DFT results

A (111) slab of fluorite-type NiSi<sub>2</sub> (d<sub>slab</sub> = 9.4 Å) was studied in WC (remark: doubtful: it includes the strain energy of another functional's geometry), where its γ<sub>surf</sub> equals 1.2 J/m2.

A (0001) slab of ilmenite TiNiO<sub>3</sub> (d<sub>slab</sub> = 4.6 Å) was studied in PBEsol+U, where its net magnetic moment μ equals 0.4 μB per atom.

Neutral Ga on the As site (next to 4 Ga) in orthorhombic GaInAsP (Pmm2) (24-atom simulation cell) was studied in DFT-r2SCAN (remark: doubtful), where its total magnetization of the cell equals 0.469 μ_B and its maximum local spin moment equals 0.059 μ_B.

Within DFT-PBE, C substituting for N in trigonal MoTaN<sub>2</sub> (P-3m1) (25% C doping) is found to have an electronic DOS in a window of about ±0.4 eV centered on the Fermi energy of 0.329 states/eV per atom.

monoclinic PtIrSi<sub>2</sub> (Cm) was studied in DFT-PBEsol, where its electronic DOS in a window of about ±0.4 eV centered on the Fermi energy equals 0.156 states/eV per atom.

orthorhombic Nb<sub>2</sub>TaP<sub>3</sub> (Fdd2) was studied in DFT-PBE, where its formation enthalpy equals -1.0 eV/atom.

A (110) slab of cubic GaP (d<sub>slab</sub> = 3.8 Å) was studied in rSCAN, where its γ<sub>surf</sub> equals 0.7 J/m2. Experimentally, it has a surface energy of 1.9 J/m² (zinc-blende, (110) face).

A (10-10) slab of hexagonal ZnSe (d<sub>slab</sub> = 14.0 Å) was studied in PBE+D3(BJ), where its calculated min. direct gap equals 1.538 eV. Experiment gives bulk ZnSe (wurtzite, P63mc) a band gap of 2.83 eV (300 K, direct).